rev-vdW-DF2 gives the band of the O-H stretch of hydrogen-bonded OH bonded to Si (one mode per cell) at the reacting site before the step O-Ru(C5H5)* + H2O + H2O → O-Ru(OH)* + CpH + H2O (earlier: RuCp2 binds at O-H and loses Cp as CpH) on α-cristobalite SiO₂(101) with a single-silanol density of 4.9 nm⁻² (slab model with a cell area of 1.6 nm²) an average length of the stretching bonds of 0.990 Å.
r2SCAN+rVV10 predicts that the band of the antisymmetric C-H stretch of CH2 bonded to C and N (mixed with the C-H stretch of CH3 bonded to N; one mode per cell) at the reacting site before the step N-Hf(NH2)(NEtMe)2* + NH3 → N-Hf(NH2)2(NEtMe)* + HNEtMe (earlier: Hf(NEtMe)4 binds at N-H and loses NEtMe as HNEtMe, then NH3 replaces the grafted group's NEtMe with NH2, releasing HNEtMe) on β-Si₃N₄(0001) with surface densities of 6.0 nm⁻² for NH₂ and 6.0 nm⁻² for NH (slab model with a cell area of 1.5 nm²) has an average length of the stretching bonds of 1.106 Å, a Cartesian force constant of the bonded pair projected onto the bond axis of 25.8 eV/Å² and a contribution of the assigned motion to the band of 71 %.
rev-vdW-DF2 gives the band of the O-H stretch of weakly hydrogen-bonded OH bonded to two Al (the lower in wavenumber of 2 such; one mode per cell) at the reacting site before the step O-H* + O-SiMe2(NMe2)* → (O)2SiMe2* + HNMe2 (earlier: SiMe2(NMe2)2 binds at O-H and loses NMe2 as HNMe2) on hydroxylated α-Al₂O₃(0001) slab bearing 15.3 bridging OH per square nanometer of surface (slab model with a cell area of 1.4 nm²) an average length of the stretching bonds of 0.968 Å.
rev-vdW-DF2 predicts that the band of the Hf-O stretch of OH bonded to two Hf (one mode per cell) at the reacting site before the step O-MoF5* + H2O → O-MoF4(OH)* + HF (earlier: MoF6 binds at O-H and loses F as HF) on (1̄11) facet of monoclinic HfO₂ hydroxylated to 2.3 terminal and 2.3 bridging OH sites per nm² (slab model with a cell area of 1.3 nm²) (remark: other bonds also changed, which the equation doesn't show) has an average length of the stretching bonds of 2.087 Å.